Calculations on Zn₂SnO₄ (P₄₁₂₂) with 6.25% Mo substitution for Zn (1.5×10²¹ cm⁻³) (uncharged dopants in a regular array, each next to 6 oxygen atoms, r2SCAN lattice as before doping, SOC ignored) with r2SCAN (remark: not checked against measurements) yield a calculated Mo d in-gap level position (majority spin, mean) relative to the valence band maximum of 1.89 eV, a calculated Ed,min − EV for the majority-spin Mo d level in the gap of 1.69 eV, a calculated upper edge of the majority-spin molybdenum d level in the band gap above the valence-band maximum of 2.04 eV, an occupation of the Mo d level in the gap, majority spin of 100 % and a share on Mo of the majority-spin Mo d level in the gap of 78 %.